DFT results

Within r²SCAN+rVV10, ScLiTeSe in P3m1, no. 156 is found to have an electric field gradient Vzz at Li of -0.091 ×10²¹ V/m², a ηQ(Li) of 0.00, a magnitude of the Li quadrupole coupling constant of 0.088 MHz, a highest zero-field quadrupole resonance frequency of the Li nuclei of 0.044 MHz, an electric field gradient Vzz at Sc of 0.42 ×10²¹ V/m² and a ηQ(Sc) of 0.00. CuPt2Ti2 in P4/mbm, no. 127 was studied in r²SCAN, where its volume per atom equals 15.9 Å³/atom.